Calculated properties

1. magnesium boride (Mg2B) in P-3m1, (11-20) face, 6.3 Å film: MGGAC workfunction 3.71 eV
2. zirconium selenide (Zr2Se) in P63/mmc, substitutional Te on the Se site (TeSe), 1 in 8: HSE06 substitutional energy 1.37 eV